Simulation summary

## CHNH<sub>2</sub>/Ru(10-11) adsorption system
rev-vdW-DF2 results
shortest bond from adsorbate C to surface Ru: 2.07 Å
shortest bond from adsorbate N to surface Ru: 2.14 Å
C-H bond length within the adsorbate: 1.10 Å
C-N bond length within the adsorbate: 1.48 Å
N-H bond length within the adsorbate: 1.03 Å